## Zr4TiGe3 in I4/mcm, (110) surface
DFT-r2SCAN results
surface formation energy: 1.9 J m-2

## AlInCu$_{2}$Pt$_{2}$Hf$_{2}$ in P-4m2, (113) slab
DFT-r2SCAN results
surface formation energy: 1.8 J m-2

## AgO₃Se in #12, (0 0 1) surface
r2SCAN+rVV10 results
surface formation energy: 0.2 J m-2

## SrMgCdP2 in P21/m, (201) surface
DFT-r2SCAN results
surface formation energy: 0.6 J m-2

## AlMnSi in I4mm, (001) slab, no spin
DFT-r2SCAN results
remark: may be polar
surface formation energy: 2.2 J m-2

## In$_{7}$Au$_{3}$ in Im-3m, (110) slab
DFT-r2SCAN results
surface formation energy: 0.5 J m-2

## V$_{4}$LiO$_{10}$ in C2/m, (001) slab
DFT-r2SCAN results
surface formation energy: 0.2 J m-2

## Mn2Rh3Sb in P-3m1, (0001) surface
DFT-r2SCAN results
surface formation energy: 1.5 J m-2

## Mg2Cu3Be in P4332, (110) surface
DFT-r2SCAN results
surface formation energy: 1.5 J m-2

## La15TcO16Se4S8 in Pm, (001) surface
DFT-r2SCAN results
surface formation energy: 0.7 J m-2

## Ni$_{2}$V$_{3}$Si in Fd-3m, (111) slab, no spin
DFT-PBEsol results
surface formation energy: 2.6 J m-2

## ZnCuMg in Imma, (013) slab
DFT-r2SCAN results
surface formation energy: 1.4 J m-2

## LaSr$_{4}$AsSe$_{4}$ in I4/m, (001) slab
r2SCAN+rVV10 results
surface formation energy: 0.6 J m-2

## Mo$_{25}$As$_{19}$ in Cm, (001) slab
DFT-r2SCAN results
surface formation energy: 1.0 J m-2

## BeRb$_{2}$SiO$_{4}$ in P6$_{3}$mc, (21-30) slab
DFT-r2SCAN results
surface formation energy: 0.5 J m-2

## ErScNi in Pmc21, (102) surface, no spin
DFT-r2SCAN results
surface formation energy: 1.3 J m-2

## Cu2As2O7 in C2/c, (001) surface
r2SCAN+U results
surface formation energy: 0.7 J m-2

## Pt$_{6}$RhGe in I-42m, (112) slab
DFT-r2SCAN results
surface formation energy: 1.7 J m-2

## MgNb2O6 in Pbcn, (211) surface
DFT-r2SCAN results
surface formation energy: 1.1 J m-2

## h-boron nitride in P6$_{3}$/mmc, (0001) slab
r2SCAN+rVV10 results
surface formation energy: 0.2 J m-2

## In$_{6}$Se$_{7}$ in P2$_{1}$/m, (10-2) slab
r2SCAN+rVV10 results
surface formation energy: 0.4 J m-2

## Al$_{10}$Ni$_{5}$Fe$_{4}$ in I4/m, (101) slab, no spin
DFT-PBEsol results
surface formation energy: 2.3 J m-2

## selenium nitride in C2/c, (11-1) slab
r2SCAN+rVV10 results
surface formation energy: 0.2 J m-2

## MgBaSe$_{2}$ in Pnma, (100) slab
DFT-r2SCAN results
surface formation energy: 0.5 J m-2

## Zr$_{4}$HfGe$_{3}$ in I4/mcm, (001) slab
DFT-r2SCAN results
surface formation energy: 1.7 J m-2

## TmAg3Cl6 in R-3, (0001) surface
DFT-r2SCAN results
surface formation energy: 0.1 J m-2

## Ba2Ca3O(O2)4 in C2, (100) surface
DFT-r2SCAN results
surface formation energy: 0.6 J m-2

## ZrCo2Si2 in P4/nmm, (103) surface, no spin
DFT-r2SCAN results
remark: perhaps lowered by a distortion
surface formation energy: 2.1 J m-2

## half-Heusler PtScSb in F-43m, (111) slab
r2SCAN+rVV10 results
remark: may be polar
surface formation energy: 1.7 J m-2

## MoWO$_{6}$ in P2$_{1}$, (100) slab
DFT-r2SCAN results
remark: may be polar
surface formation energy: 1.8 J m-2

## Na$_{2}$SbOF$_{5}$ in Pmn2$_{1}$, (101) slab
r2SCAN+rVV10 results
surface formation energy: 0.4 J m-2

## ScAl3O6 in Pna21, (010) surface
DFT-r2SCAN results
surface formation energy: 1.8 J m-2